Calculated properties

We ran r2SCAN + one-dimensional multiphonon theory with HSE06 coupling on interstitial H complexed with interstitial N (H_i–N_i) in monoclinic hafnium(IV) oxide (P21/c, monoclinic) (M_tot = 1 μ_B at q = +1, M_tot = 0 μ_B at q = 0, metastable state at q = +1) (remark: one charge is never the lowest (negative U); other routes probably dominate; such values missed their lab check badly, and real capture can be far faster) and found that its σn (direct multiphonon, 300 K, q = +1) is 4.7e-23 cm².